Calculated properties

| Formula | Space group | Functional | Result |
|---|---|---|---|
| F4MoNa | P21/c | r2SCAN+U | distance to the next valence band of its spin 0.04 eV |
| Cr3GaMn2Se8 | R-3m | DFT-r2SCAN | distance to the next valence band of its spin 0.00 eV |
| Mg2S8Ti3Y | R-3m | DFT-r2SCAN | distance to the next valence band of its spin 0.06 eV |
| Ga2MnO8W | Cmmm | r2SCAN+U | distance to the next valence band of its spin 0.32 eV |
| CaCl5LiMn | C2/c | r2SCAN+U+rVV10 | distance to the next valence band of its spin 0.05 eV |
| CCoO3 | R-3c | r2SCAN+U | distance to the next valence band of its spin 0.22 eV |
| CsO8RbRu2 | C2/m | DFT-r2SCAN | distance to the next valence band of its spin 0.00 eV |
| RbLiPaCl6 | P-31c | r2SCAN+rVV10 | distance to the next valence band of its spin 0.00 eV |
| CoAl2O4 | Fd-3m | r2SCAN+U | distance to the next valence band of its spin 0.20 eV |
| Li4O6ReZn | C2 | DFT-r2SCAN | distance to the next valence band of its spin 1.82 eV |
| As2HfMnO8 | I-4m2 | r2SCAN+U | distance to the next valence band of its spin 0.58 eV |
| MgMn2Se3 | Immm | DFT-r2SCAN | distance to the next valence band of its spin 0.00 eV |
| Gd2HfS5 | Pnma | DFT-r2SCAN | distance to the next valence band of its spin 0.15 eV |
| MoO4P | Cmcm | r2SCAN+U | distance to the next valence band of its spin 0.00 eV |
| AsCr2S6Tl2 | C2/m | DFT-r2SCAN | distance to the next valence band of its spin 0.00 eV |
| CrF6KMn | P-31c | r2SCAN+U | distance to the next valence band of its spin 0.00 eV; distance to the valence top of the other spin 2.96 eV |